Ta3Al [Cmcm], (010) surface, 4.7 Å film by r2SCAN => mean distance to the nearest neighbour 2.691 Å, distance between the film's outermost nuclei 3.118 Å, shortest distance between two atoms 2.645 Å
TiNbMo4Ru2 [R-3m], (11-20) surface, 8.8 Å film by r2SCAN => mean distance to the nearest neighbour 2.609 Å, distance between the film's outermost nuclei 6.717 Å, shortest distance between two atoms 2.559 Å